{"formula": "NiB8", "sg": "P-1", "xc": "r2SCAN", "D_calc [g/cm^3]": 3.58, "decomposition energy ΔEd (compound minus competing phases) [meV atom⁻¹]": 70, "cohesive energy [eV/atom]": 6.00, "DOS at the Fermi level [per eV per atom]": 0.11}
{"formula": "Mn₁₆Ta₁₇Zr₄", "sg": "I4/mmm, #139", "xc": "r2SCAN", "D_calc [g/cm^3]": 12.69, "decomposition energy ΔEd (compound minus competing phases) [meV atom⁻¹]": 19, "cohesive energy [eV/atom]": 5.76, "DOS at the Fermi level [per eV per atom]": 0.33}
{"formula": "MgCu₄O₃", "sg": "P4̄2c, #112", "xc": "r2SCAN", "D_calc [g/cm^3]": 5.03, "decomposition energy ΔEd (compound minus competing phases) [meV atom⁻¹]": 301, "cohesive energy [eV/atom]": 4.05}
{"formula": "VNi₂O₄", "sg": "Cmmm, #65", "xc": "r2SCAN+U", "D_calc [g/cm^3]": 5.31}
{"formula": "MAB phase AlMn₂B₂", "xc": "r2SCAN", "D_calc [g/cm^3]": 5.49, "cohesive energy [eV/atom]": 4.88, "DOS at the Fermi level [per eV per atom]": 0.355}
{"formula": "NiMoO3", "sg": "R3c", "xc": "r2SCAN+U", "D_calc [g/cm^3]": 6.26, "decomposition energy ΔEd (compound minus competing phases) [meV atom⁻¹]": 83}
{"formula": "PtBi₂O₆", "sg": "Pca2₁, #29", "xc": "r2SCAN+rVV10", "D_calc [g/cm^3]": 10.51, "decomposition energy ΔEd (compound minus competing phases) [meV atom⁻¹]": 116, "cohesive energy [eV/atom]": 4.09, "DOS at the Fermi level [per eV per atom]": 0.46}
{"formula": "Nb4ZnSi7", "sg": "C2", "xc": "r2SCAN", "D_calc [g/cm^3]": 5.94, "decomposition energy ΔEd (compound minus competing phases) [meV atom⁻¹]": 46, "cohesive energy [eV/atom]": 5.45, "DOS at the Fermi level [per eV per atom]": 0.24}